Simulation summary

SevenNet-l3i5 (machine-learned potential) gives HfTiSbP in P-6m2 (P3m1 order with 5% unlike pairs) a K_0 of 116 GPa.
PET-OMat-S (machine-learned potential) predicts that TaO2F (tantalum dioxide fluoride) in P42/mmc (-1.5% biaxial strain in the (001) plane) has an atomic volume of 15.0 Å3/atom.
GGA-PBE gives ScAgSe2 in I41/amd (+2% uniaxial strain along [110]) a calculated minimum direct band gap of 1.027 eV.
PBE+D3 gives β-tin elemental silicon in I41/amd (+4.5% uniaxial strain along [110]) a density of states N(E) averaged over approximately E_F ± 0.2 eV of 0.366 states/eV per atom, a mean Fermi speed of 12.88 10⁵ m/s, an energy difference ΔE with respect to the unstrained lattice of 13.83 meV atom⁻¹ and a uniaxial stress (tension positive) of 6.058 GPa.
PBE+D3(BJ) predicts that WMo3S8 in Imm2 (+2% biaxial strain in the (010) plane) has a largest S–ligand distance in the first coordination shell of 2.422 Å and a strain perpendicular to the (010) plane of -0.641 %.
GGA-PBE gives ScTaO4 (scandium orthotantalate) in Cmc21 a m_e* of 2.07 m0.
PET-OMat-S (machine-learned potential) gives macedonite (lead titanium oxide) (+3% biaxial strain in the (001) plane) (remark: doubtful: it relaxed to a cell whose proportions differ from the given one's by over 8%) an energy difference ΔE with respect to the unstrained lattice of 10.62 meV atom⁻¹ and an average in-plane stress (σ_xx + σ_yy)/2 (tensile > 0) of 3.705 GPa.
PBE0 predicts that SiSn in Pmma has a calculated minimum direct band gap of 0.327 eV.